Simulation summary

At the DFT (LDA) level, orthorhombic H4PtSr (Immm) shows an effective mass of electrons of 0.25 m₀.
According to r2SCAN+SOC, trigonal Na2Sb2Th (P-3m1) ([1-100]–[11-20] shear strain: +0.75%) (remark: doubtful) has an effective mass of electrons of 0.67 m₀.
At the hybrid DFT (HSE06) level, PbBi2HfO6 (R3) shows a theoretical VBM–CBM gap of 3.32 eV.
Experimentally, HgO (montroydite, Pnma) has a band gap of 1.9 eV. At the DFT (r2SCAN) level, rock-salt HgO (initial structure: rock salt) shows a theoretical VBM–CBM gap of 0.00 eV.
At the DFT-PBEsol level, tetragonal FePt2Ti (I4/mmm) (remark: without LO-TO splitting) shows an ω_max(Γ) of 254 cm⁻¹.
According to DFT (r2SCAN), V2WSi6 (C222) (-2% uniaxial strain along [001]) has a unit cell dimension a of 4.600 angstrom, a b-axis lattice constant of 7.939 angstrom, a lattice parameter c of 6.240 angstrom, a calculated density of 6.620 g cm⁻³, a mean nearest-neighbor separation of 2.442 angstrom and a minimum distance from W to its nearest neighbors of 2.519 angstrom.
According to DFT-PBEsol, CaB4O7 (Cmcm) has an effective mass of electrons of 0.73 m₀.
At the DFT-PBEsol level, trigonal BaSn2Te3 (P-3m1) (under uniaxial strain of +2.4% in the [0001] direction, other dimensions fixed) shows a ΔE vs. the undeformed cell of 3.669 meV/atom and a uniaxial stress (tension positive) of 1.503 GPa.